Task: estimate the r²SCAN result for PtPd6Mg (Fm-3m, no. 225).
Answer: electric field gradient V_zz at Mg 0.00 ×10²¹ V/m², electric field gradient V_zz at Pd 2.75 ×10²¹ V/m², Pd-site field-gradient asymmetry parameter 0.28, magnitude of C_Q(Pd) 43.8 MHz, max. NQR freq. (Pd) 13.0 MHz and electric field gradient V_zz at Pt 0.00 ×10²¹ V/m²